First-principles data

r2SCAN run on FeSbS [P21/c] finished: wavenumber of the lowest-lying optical phonon at the Brillouin zone centre (negative if imaginary) = 109.6 cm-1, average κL at 300 K = 16.49 W/m·K, isotopically pure lattice thermal conductivity κ_pure at 300 K, averaged over x, y and z = 16.73 W/m·K
PBEsol run on rhombohedral FeGeF6 [R-3] finished: wavenumber of the lowest-lying optical phonon at the Brillouin zone centre (negative if imaginary) = 103.6 cm-1
PBEsol run on orthorhombic ordered Ga0.25Al0.75Sb0.75As0.25 [Pmm2], +1.5% (100) biaxial strain, out-of-plane dimension fixed finished: wavenumber of the lowest-lying optical phonon at the Brillouin zone centre (negative if imaginary) = 59.36 cm-1
r2SCAN run on Sr4Cd4SiGe3 [I4mm] finished: wavenumber of the lowest-lying optical phonon at the Brillouin zone centre (negative if imaginary) = 66.31 cm-1
Stillinger-Weber (force field) run on Hg3SeTe2 [I-4m2], -1.5% uniaxial strain along [100] finished: wavenumber of the lowest-lying optical phonon at the Brillouin zone centre (negative if imaginary) = 44.94 cm-1
PBEsol run on orthorhombic Ti4Co3Cu [Pmmm], sheared by +1.5% between the [100] and [010] axes finished: wavenumber of the lowest-lying optical phonon at the Brillouin zone centre (negative if imaginary) = -42.62 cm-1
MACE-MPA-0 (machine-learned potential) run on cubic VRu3 [Pm-3m] finished: wavenumber of the lowest-lying optical phonon at the Brillouin zone centre (negative if imaginary) = 93.41 cm-1
MACE-MPA-0 (machine-learned potential) run on tetragonal Pt4Ni6LiAu [I4/mmm] finished: wavenumber of the lowest-lying optical phonon at the Brillouin zone centre (negative if imaginary) = 62.51 cm-1
MACE-MPA-0 (machine-learned potential) run on tetragonal Bi2O2Te [I4/mmm], (110) plane strained biaxially by -0.8% finished: wavenumber of the lowest-lying optical phonon at the Brillouin zone centre (negative if imaginary) = 36.86 cm-1
r2SCAN run on orthorhombic Sn2F3Br [Cmcm] finished: wavenumber of the lowest-lying optical phonon at the Brillouin zone centre (negative if imaginary) = -33.64 cm-1, average electronic part of the relative permittivity = 3.993, n∞ (orientational average) = 1.998
PET-OMAD-S (machine-learned potential) run on HfAgGa [P-6m2] finished: wavenumber of the lowest-lying optical phonon at the Brillouin zone centre (negative if imaginary) = 81.97 cm-1
PBEsol run on orthorhombic CsHO [Cmc2_1], +3% (001) biaxial strain, out-of-plane dimension fixed finished: wavenumber of the lowest-lying optical phonon at the Brillouin zone centre (negative if imaginary) = 50.38 cm-1, average electronic part of the relative permittivity = 3.011, n∞ (orientational average) = 1.735
LDA run on monoclinic GaGeTe [C2/m], +2.25% uniaxial strain parallel to [100] (remark: doubtful: differences from other cells or methods may come from unequal k-meshes, smearings or other settings) finished: wavenumber of the lowest-lying optical phonon at the Brillouin zone centre (negative if imaginary) = 39.53 cm-1
PBEsol run on Al2PAs [P3m1], -1.2% biaxial strain in the (0001) plane finished: wavenumber of the lowest-lying optical phonon at the Brillouin zone centre (negative if imaginary) = 80.91 cm-1, average κL at 300 K = 45.81 W/m·K, κL (⊥ c, 300 K) = 50.10 W/m·K, lattice contribution to the c-axis thermal conductivity at 300 K = 37.22 W/m·K, isotopically pure lattice thermal conductivity κ_pure at 300 K, averaged over x, y and z = 45.81 W/m·K
PBEsol run on cubic Sr2AlVO6 [Fm-3m] finished: wavenumber of the lowest-lying optical phonon at the Brillouin zone centre (negative if imaginary) = 106.5 cm-1, average electronic part of the relative permittivity = 6.244, n∞ (orientational average) = 2.499, birefringence (ne − no) = 0.000
rev-vdW-DF2 run on monoclinic AlB2N3 [Cm], at a pressure of 10 GPa finished: wavenumber of the lowest-lying optical phonon at the Brillouin zone centre (negative if imaginary) = 147.6 cm-1, average κL at 300 K = 156.9 W/m·K, isotopically pure lattice thermal conductivity κ_pure at 300 K, averaged over x, y and z = 163.9 W/m·K
PET-OMAD-S (machine-learned potential) run on rhombohedral In2Ga5Sb7 [R3m] finished: wavenumber of the lowest-lying optical phonon at the Brillouin zone centre (negative if imaginary) = 21.87 cm-1, average κL at 300 K = 8.929 W/m·K, κL (⊥ c, 300 K) = 9.753 W/m·K, lattice contribution to the c-axis thermal conductivity at 300 K = 7.281 W/m·K, isotopically pure lattice thermal conductivity κ_pure at 300 K, averaged over x, y and z = 9.021 W/m·K
PBEsol run on triclinic Nb2MoO8 [P1], (001) plane strained biaxially by +1.6% finished: wavenumber of the lowest-lying optical phonon at the Brillouin zone centre (negative if imaginary) = 60.95 cm-1, average electronic part of the relative permittivity = 5.199, n∞ (orientational average) = 2.280
PET-OMat-S (machine-learned potential) run on La2NiCuGe2 [P-6m2] finished: wavenumber of the lowest-lying optical phonon at the Brillouin zone centre (negative if imaginary) = 61.99 cm-1
r2SCAN run on Fr2MgZnI6 [P-3m1] finished: wavenumber of the lowest-lying optical phonon at the Brillouin zone centre (negative if imaginary) = 23.71 cm-1, average electronic part of the relative permittivity = 3.655, n∞ (orientational average) = 1.912, birefringence (ne − no) = 0.041
PBEsol run on cubic CdLu3N [Pm-3m] finished: wavenumber of the lowest-lying optical phonon at the Brillouin zone centre (negative if imaginary) = 80.38 cm-1
SevenNet-l3i5 (machine-learned potential) run on orthorhombic Cd2Al2O5 [Ima2] finished: wavenumber of the lowest-lying optical phonon at the Brillouin zone centre (negative if imaginary) = -76.61 cm-1
PBEsol run on tetragonal CdSe [P4_2/mnm] finished: wavenumber of the lowest-lying optical phonon at the Brillouin zone centre (negative if imaginary) = 12.64 cm-1
HSE06 run on trigonal Gd3As2Bi [P-3m1] finished: wavenumber of the lowest-lying optical phonon at the Brillouin zone centre (negative if imaginary) = 72.12 cm-1